We ran r2SCAN on He in an interstitial position in vanadium silicide (V2Si) in I422, #97 and found that its ΔV on adding one He atom is 5.8 Å³ and its net spin moment change of the simulation cell after inserting one helium atom is 0.20 μB.